Calculated properties

We ran HSE06-D3(BJ)//r²SCAN+rVV10 on the reaction SiMe3Cl → SiMe3* + Cl* (dissociative adsorption) on clean Si(100)-p(2×2) with buckled dimers (1.18 nm² simulation cell) (remark: not checked against measurements) and found that its adsorption energy of the reactant before it reacts (negative values mean binding) is -0.83 eV, its reaction energy with the separated reactants as the zero of energy, to the product is -2.44 eV and its product energy referenced to the separated reactants, at the energetically preferred site found is -2.53 eV.
We ran LAK on r²SCAN geometries on a hydroxyl's O at interstitial H (charge +1) in a-In–Ga–Zn–O with cation ratio In:Ga:Zn = 2:3:1 (remark: such values missed their lab check; a learned potential made the glass; some sites include a lasting rearrangement of the glass) and found that its ¹⁷O C_Q magnitude (mean of 8 sites) is 6.05 MHz, its lower end of the range of ¹⁷O C_Q magnitudes across 8 sites is 5.28 MHz, its maximum magnitude of the ¹⁷O quadrupolar coupling constant C_Q over 8 sites is 6.90 MHz and its 1σ width of the distribution of oxygen-17 quadrupolar coupling (C_Q) magnitudes over 8 sites is 0.49 MHz.
We ran HSE06 on a Si atom (bonded to 1 O at 1.88 Å and 3 Si at 2.34 to 2.37 Å; 2.5 Å from the defect's centre; 0.8 Å into the Si from the interface) at interstitial H (charge +1; 1.3 Å into the amorphous SiO2 from the interface) in a stack of SiO$_{2}$/Si(110) interface (remark: one small model of the interface) and found that its ground-state intrinsic atomic orbital charge q$_{IAO}$ of Si is 0.35 e.
When the impurity-diffusion jump of one zinc atom into a neighboring ruthenium vacancy in Ru (P6$_{3}$/mmc) (jump vector (0.33, 0.67, 0.5) in fractional coordinates, jump length 2.64 Å) is calculated with r2SCAN (remark: not checked against measurements), the saddle-point energy relative to the initial state is 0.90 eV.
When the reaction HfCl4 → HfCl3* + Cl* at a full inhibitor layer of benzenethiol (bound by PhSH + OH* → C6H5S* + H2O; 4.2 per nm²), less one molecule per cell, on a-HfO$_{2}$ (6.7 OH/nm²) (1.19 nm² periodic slab model) is calculated with rev-vdW-DF2//r²SCAN+rVV10 (remark: not checked against measurements; one patch of a glass that a learned potential made; the top may be a constrained point on the way into the layer), the transition-state energy referenced to the reactants at infinite separation is -0.17 eV, the energy barrier with respect to the adsorbed state is 0.81 eV and the transition-state destabilization by the inhibitor (positive if raised), inhibited minus uninhibited surface at their respective best sites is 1.59 eV.
We ran rev-vdW-DF2 on Ir(acac)3* → Ir(acac)2* + acac* on O-precovered Ir(111) (5.0 O/nm²) (1.61 nm² cell, acac: acetylacetonate) (remark: this method missed its lab check on clean surfaces' barriers; DFT didn't follow the whole path) and found that its transition-state energy relative to the adsorbed reactant is 1.23 eV.
When randomly placed Al atoms on Mo sites in Mo (Im-3m) (6.0 per 100 lattice sites, atoms at rest, averaged over directions) is calculated with PBEsol + Kubo-Greenwood (remark: not checked against measurements), the residual (zero-temperature) resistivity is 37.5 uOhm cm and the ρ$_{res}$/c (c = defect concentration) is 6.2 μΩ cm per % of sites.
We ran LAK on r²SCAN geometries on an O atom (bonded to 4 In; 2.82 Å from the defect) at an O vacancy holding two H (charge 0; as two H on metals; the missing O was bonded to 4 In; nearest metals In at 2.0 Å, In at 2.2 Å, In at 2.3 Å, In at 2.6 Å and In at 3.7 Å) in glassy In$_{2}$O$_{3}$ (remark: such values missed their lab check; a learned potential made the glass) and found that its nuclear quadrupole coupling constant C_Q of ¹⁷O is 1.87 MHz.
We ran r2SCAN on a Ga atom (bonded to 5 O; 3.88 Å from the defect) at interstitial H (charge -1; as H on metal; nearest metals Ga at 1.7 Å, In at 2.0 Å, Ga at 3.1 Å, Ga at 3.2 Å and Ga at 3.2 Å) in amorphous In-Ga-O with In:Ga = 1:5 (remark: not checked against measurements; a learned potential made the glass; usually not the lowest form at this charge; includes a lasting rearrangement of the glass; without the cell's charged background, about 0.2 eV higher per unit of positive charge; with the core hole its sign may differ) and found that its ΔE$_{B}$(Ga 1s, initial state) with respect to the pristine-film Ga average is -0.50 eV and its Ga 1s BE shift (initial state only, same atom, defective minus pristine) is -0.13 eV.
When a-In-Ga-O (In:Ga = 3:1) containing an Cl_i defect (at a site where it rests at charge -1 as a chloride ion, with Cl bonded to In at 2.58 Å, In at 2.63 Å, In at 2.69 Å, In at 2.95 Å, Fermi level at the conduction band minimum, against ½Cl2) is calculated with HSE06 (relaxed in HSE06) (remark: a learned potential made the glass; not checked against measurements; one site in one model; includes a lasting rearrangement of the glass), the defect formation energy E^f[X^q] for q = -1 is -0.09 eV.
We ran scalar-relativistic CCSD(T) on the sulfur–indium neutral-atom pair in isolation (lowest-energy state found, zero impact parameter, as a function of c.m. collision energy) (remark: not checked against measurements) and found that its minimum approach distance at an energy of 1000 eV is 0.567 Å and its minimum approach distance at an energy of 3000 eV is 0.3843 Å.
When an In atom (with a share of the trapped electrons; neighbours O at 2.12, 2.23, 2.25, 2.25 and 2.29 Å; nearest metal Zn at 3.07 Å; 2.61 Å from the defect) at interstitial H (charge -1; as a hydroxyl; nearest metals In at 2.5 Å, In at 2.6 Å, In at 2.6 Å, In at 2.7 Å and Zn at 3.4 Å) in a-In–Ga–Zn–O with cation ratio In:Ga:Zn = 5:1:3 is calculated with r2SCAN (remark: not checked against measurements; a learned potential made the glass; it may ionize in a larger cell; metals trap two of the electrons, and in HSE06 such forms are almost never as stable as charge +1; includes a lasting rearrangement of the glass; without the cell's charged background, about 0.2 eV higher per unit of positive charge; with the core hole its sign may differ), the ΔE$_{B}$(In 1s, initial state) with respect to the pristine-film In average is 0.14 eV and the In 1s BE shift (initial state only, same atom, defective minus pristine) is 0.74 eV.